| compound | space group | system | experiment | functional | remark | result |
|---|---|---|---|---|---|---|
| C10H10Au2Cl2N2O2 | P-1, no. 2 | - | - | rVV10 | doubtful | directional harmonic mean hole mass ⟨1/mh*⟩⁻¹ 5.710 m₀ |
| Ga2TeSe4 | I4/m, no. 87 | - | - | CAM-B3LYP | - | average volume per atom 29 Å3/atom |
| Ba2FePtO6 | Fm-3m | +0.8% biaxial strain in the (110) plane | - | r²SCAN | - | computed VBM–CBM gap 0.0 eV |
| Si | P43212, no. 96 | - | Si (Fd-3m): shear modulus 66.6 GPa (isotropic aggregate from single-crystal data), Young's modulus 162 GPa | Tersoff (force field) | - | polycrystalline shear modulus in the Voigt-Reuss-Hill approximation 31.00 GPa; Hill Young's modulus EH 77.92 GPa; stiffness matrix element C11 121.8 GPa; stiffness matrix element C12 41.70 GPa; stiffness matrix element C13 31.76 GPa; stiffness matrix element C33 59.86 GPa |
| Lu3Ru2Al | P4/mmm, no. 123 | -1.2% isotropic strain within the (001) plane | - | PET-OMAD-S (machine-learned potential) | - | energy relative to the unstrained structure 2.992 meV per atom; direction-averaged in-plane stress σip (positive for tension) -2.081 GPa |
| AlYAu2 | Fm-3m, no. 225 | - | - | WC | - | E_f -0.7 eV/atom |
| Pb2Hg2S3Te | Pmmm | - | - | SevenNet-l3i5 (machine-learned potential) | - | average volume per atom 27 Å3/atom |
| SrSbO3 | C2/m, no. 12 | - | - | PBEsol | - | total (electronic + ionic) dielectric constant 36 |